Calculations on the gas-phase reaction TaF5 + HBr → TaBrF4 + HF with transition-state theory with Eckart tunneling on CCSD(T)//ωB97X-D3(BJ) (remark: the same calculation in ωB97M-V missed its lab check on rates; its basis overbinds saddles with such heavy atoms, so the barrier is probably too low) yield a log₁₀ of the rate coefficient in cm³ molecule⁻¹ s⁻¹ at 100 °C in the high-pressure limit of -16.5, a log₁₀ of the rate coefficient in cm³ molecule⁻¹ s⁻¹ at 200 °C in the high-pressure limit of -15.8, a log₁₀ of the rate coefficient in cm³ molecule⁻¹ s⁻¹ at 300 °C in the high-pressure limit of -15.3 and a log₁₀ of the rate coefficient in cm³ molecule⁻¹ s⁻¹ at 400 °C in the high-pressure limit of -14.9.

With transition-state theory with Eckart tunneling on CCSD(T)//ωB97X-D3(BJ), we obtain for the insertion GeCl4(g) + SiHCl(g) → GeCl3SiHCl2(g) (remark: the same calculation in ωB97M-V missed its lab check on rates; may be far slower at low pressure; its basis overbinds saddles with such heavy atoms, so the barrier is probably too low) a log₁₀ of the rate coefficient in cm³ molecule⁻¹ s⁻¹ at 100 °C in the high-pressure limit of -16.1, a log₁₀ of the rate coefficient in cm³ molecule⁻¹ s⁻¹ at 200 °C in the high-pressure limit of -15.7, a log₁₀ of the rate coefficient in cm³ molecule⁻¹ s⁻¹ at 300 °C in the high-pressure limit of -15.4 and a log₁₀ of the rate coefficient in cm³ molecule⁻¹ s⁻¹ at 400 °C in the high-pressure limit of -15.2.

With transition-state theory with Eckart tunneling on PBE0-D3(BJ)//ωB97X-D3(BJ), we obtain for the gas-phase addition W((CH3)3CN)2(N(CH3)2)2 + HCl → W((CH3)3CNH)((CH3)3CN)(N(CH3)2)2Cl (remark: not checked against measurements; overstated, as the saddle lies below the reactants; may be far slower at low pressure) a log₁₀ of the rate coefficient in cm³ molecule⁻¹ s⁻¹ at 100 °C in the high-pressure limit of -9.4, a log₁₀ of the rate coefficient in cm³ molecule⁻¹ s⁻¹ at 200 °C in the high-pressure limit of -9.7, a log₁₀ of the rate coefficient in cm³ molecule⁻¹ s⁻¹ at 300 °C in the high-pressure limit of -10.2 and a log₁₀ of the rate coefficient in cm³ molecule⁻¹ s⁻¹ at 400 °C in the high-pressure limit of -10.6.

With transition-state theory with Eckart tunneling on r²SCAN-D4//ωB97X-D3(BJ), we obtain for the gas-phase protolysis Ru(Me-amd)2(CO)2 + HCOOH → Ru(Me-amd)(HCOO)(CO)2 + HMe-amd (HMe-amd: N,N'-dimethylacetamidine, Me-amd: N,N'-dimethylacetamidinate) (remark: the same calculation in ωB97M-V missed its lab check on rates) a log₁₀ of the rate coefficient in cm³ molecule⁻¹ s⁻¹ at 100 °C in the high-pressure limit of -16.3, a log₁₀ of the rate coefficient in cm³ molecule⁻¹ s⁻¹ at 200 °C in the high-pressure limit of -16.1, a log₁₀ of the rate coefficient in cm³ molecule⁻¹ s⁻¹ at 300 °C in the high-pressure limit of -15.9 and a log₁₀ of the rate coefficient in cm³ molecule⁻¹ s⁻¹ at 400 °C in the high-pressure limit of -15.8.